Simulation summary

r²SCAN predicts that AgNi<sub>3</sub>Au<sub>3</sub>In<sub>3</sub> (No. 156) has a density of 11.52 g/cm³, a mean distance to the nearest neighbour of 2.584 Å, a lattice constant a of 4.330 Å, a lattice constant c of 10.83 Å and a mean distance from the Ag site to its 11 nearest neighbours of 2.845 Å. r²SCAN gives neptunium tribromide (No. 176) (+2.4% (0001) biaxial strain, out-of-plane dimension fixed) a largest spin moment on one atom of 3.980 μB, an energy relative to the unstrained cell of 5.682 meV/atom and a mean in-plane stress, positive in tension of 1.274 GPa. r²SCAN predicts that Nb<sub>2</sub>MoSe<sub>4</sub>Te<sub>2</sub> (No. 156) (remark: doubtful: it includes the strain energy of another functional's geometry) has a formation energy of -0.76 eV/atom. r2SCAN+rVV10 predicts that Sc<sub>2</sub>ZrTiCo<sub>4</sub> (No. 123) ((100) in-plane biaxial strain of +1.2%) (remark: doubtful) has a net magnetic moment of 0.28 μB/atom. r²SCAN gives CuZrPO<sub>5</sub> (No. 15) a density of 4.209 g/cm³, a mean distance to the nearest neighbour of 1.679 Å, a lattice constant a of 7.656 Å, a lattice constant b of 8.066 Å, a lattice constant c of 7.758 Å and a β of the conventional cell of 118.9 °. PET-OMAD-S (machine-learned potential) predicts that Au4Ag2Cd3 (C2/m) has a formation energy of -0.10 eV/atom. WC predicts that NbRu<sub>2</sub>Al<sub>3</sub> (No. 123) (sheared by +1.12% between the [001] and [100] axes) has a theoretical band gap of 0.00 eV. LDA (VWN) predicts that Pt<sub>8</sub>Cu<sub>3</sub>AgGa<sub>4</sub> (No. 71) (at 10 GPa) has a theoretical band gap of 0.00 eV. GGA-PBEsol predicts that monoclinic Cd10SSeTe8 (C2/m, no. 12) has a density of 7.282 g/cm³, a mean distance to the nearest neighbour of 2.858 Å, a lattice constant a of 29.92 Å, a lattice constant b of 4.155 Å, a lattice constant c of 8.357 Å and a β of the conventional cell of 98.00 °. HSE gives Mo<sub>2</sub>O<sub>2</sub>ICl<sub>7</sub> (No. 1) a theoretical smallest direct gap of 1.250 eV. r2SCAN+D3(BJ) predicts that LaF<sub>2</sub>I (No. 166) ((0001) in-plane biaxial strain of -3%) has a strain normal to the (0001) plane of 1.511 %. HISS gives MgTiF6 (R-3) a theoretical smallest direct gap of 8.038 eV, a Poisson's ratio (Hill average) of 0.148, a longitudinal speed of sound in a polycrystal of 5.938 km/s, a transverse speed of sound in a polycrystal of 3.816 km/s and an elastic Debye temperature of 516.4 K.